Within r2SCAN, RbNaMgSb (space group P4/nmm) is found to have a contrast of the reflectance between polarisations at 555 nm of 12 points.